| crystal | symmetry | theory | remark | E_f [eV atom⁻¹] |
|---|---|---|---|---|
| YAgMg | P-62m | SevenNet-l3i5 (machine-learned potential) | doubtful: it relaxed to a cell whose proportions differ from the given one's by over 8% | -0.1 |